originally adsorbate-free amorphous Al2O3 following an uptake of 7.2 HCl per nm², 1.11 nm² supercell
functional: r2SCAN+rVV10
remark: a rebuilt layer, which a real surface needn't reach; from a provisional projection; one patch of a glass that a learned potential made
final-state average ICOHP of the unbroken back bonds to O of surface Al atoms having 1 added Cl neighbours: -5.86 eV

V monomer on monolayer WS2
functional: rev-vdW-DF2
remark: the same calculation in r2SCAN+rVV10 missed its lab check on barriers; a closer site of lower spin may have been missed
adatom migration barrier for hopping in the most favourable direction: 0.670 eV

HfO4Zr (Pc, #7), substitutional S on the O site, O position, neighbour shell 2 Hf + 1 Zr averaging 2.11 Å, spin moment 0 μB at q = +4, 1 μB at q = +3, metastable at q = +4
functional: r2SCAN meta-GGA
remark: it has rearranged away from the named sites; one charge is never the lowest (negative U); the host also self-traps holes; such energies were too low in their lab check
optical ionization energy (vertical) for hole detrapping from charge +4: 2.74 eV

OH-terminated amorphous InGaZnO4 (6.9 OH nm⁻²), band of the bend of OH bonded to Ga and In (the higher in wavenumber of 2 such; one mode per cell) at the reacting site before the step O-H* + Si(OEt)4 → O-Si(OEt)3* + EtOH, 1.2 nm² surface cell
functional: rev-vdW-DF2
remark: not checked against measurements; one small patch, and a learned potential made the glass
out-of-plane IR intensity per cell: 6.1 km/mol

wurtzite AlN (P63mc), Li on Al's site next to Si on Al's site, charge -1, atom: Li with 4 N at 2.00 to 2.10 Å, part of the defect
functional: PBEsol ΔSCF on r2SCAN geometries
remark: such values missed their lab check, which had only other elements
Li 1s XPS chemical shift vs. Li on the Al site (q = -2): 0.61 eV

OH on the pristine TiO2-terminated (001) surface of tetragonal SrTiO3, intact molecule, surface coverage 0.83 nm^-2
functional: HSE06-D3//r2SCAN+rVV10
remark: not checked against measurements; the program warned about an electronic state; a self-trapped state could be lower; the gap nearly closes, so it's sensitive to the cell and method; the real surface's reconstruction is left out
E_ad (negative values indicate attraction to the surface): -1.33 eV

reaction 3 HfCl4(g) + 9/2 (CH3)2NNH2(g) → Hf3N4(s) + 9/2 CH3NCH2(g) + 12 HCl(g) + 1/2 NH3(g)
functional: optB88-vdW//rev-vdW-DF2
remark: this method missed its lab check, putting depositions too far uphill
electronic energy change of the reaction, ΔE: 6.88 eV
reaction Gibbs energy at 200 °C with all gaseous species at partial pressures of 1 bar: -0.73 eV
reaction Gibbs energy at 300 °C with all gaseous species at partial pressures of 1 bar: -1.98 eV
reaction Gibbs energy at 400 °C with all gaseous species at partial pressures of 1 bar: -3.25 eV

interstitial hydrogen close to the interface of o-HfO2(100) with amorphous SiO2, orthorhombic HfO2, 4.0 Å from interface 2, O CN = 1 at q = +1, Hf CN = 3 at q = -2
functional: r2SCAN meta-GGA
remark: one site in one model; shallow levels aren't counted
most stable charge state for E_F at the valence band maximum of orthorhombic HfO2: 1 e
q_stable at E_F = E_CBM of orthorhombic HfO2: -1 e